With MEAM (force field), we obtain for alpha-titanium (at 9 GPa) (remark: without LO-TO splitting) a highest optical phonon frequency at Γ of 292 cm⁻¹. Calculations on hexagonal TiGe (space group P6_3/mmc) with PBEsol (remark: doubtful) yield a Fermi-surface average of vF of 2.837 10⁵ m/s. Calculations on trigonal WTaC (space group P3m1) with PBEsol yield a bulk modulus of 301 GPa. Calculations on tetragonal ZnCu2Ni (space group P4/mmm) with LDA (VWN) yield a DOS near EF (about ±0.2 eV) of 0.274 states/eV per atom and a Fermi-surface average of vF of 6.672 10⁵ m/s. With PBEsol, we obtain for Ruddlesden-Popper barium orthostannate (uniaxial strain ε = +0.8% along [001]) (remark: doubtful) a directional harmonic mean hole mass ⟨1/mh*⟩⁻¹ of 1.723 m₀. With PET-MAD-S 1.6 (machine-learned potential), we obtain for orthorhombic TiHfGe2Si2 (space group F222) an E_f of -0.42 eV/atom. With PBE0@PBE, we obtain for tetragonal BNO4 (space group I-4) a calculated electronic band gap of 9.87 eV. Calculations on MgCdTe2 (space group P-4m2) with PBE+D3 yield an electron effective mass of 0.13 m₀.